Calculated properties

When InPS2Se2 (C2, no. 5) is calculated with r²SCAN-L, the electron band mass is 0.90 m₀.

We ran optB88-vdW on a L21 TiPd2In(110) slab (d_slab = 6.7 Å) and found that its D(E) averaged from about 0.2 eV below to about 0.2 eV above EF is 0.909 states/eV per atom.